DFT results

compound; space group; case; theory; E_vac − E_VBM [eV]
Pb2HgO2Cl2; C2/m, no. 12; two-dimensional crystal, layer number N = 1; HSE03; 6.61
RbNaZnS2; C2/c, no. 15; (001) surface plane, 10.6 Å thick; PBEsol; 4.47